DFT results

Formula; Method; Emission energy [eV]; Vibrational width at 300 K [meV]
Ce-activated {Y7Ca5}[Al4Hf4](Al11Si1)O48; VASP (LDA); 2.654; 218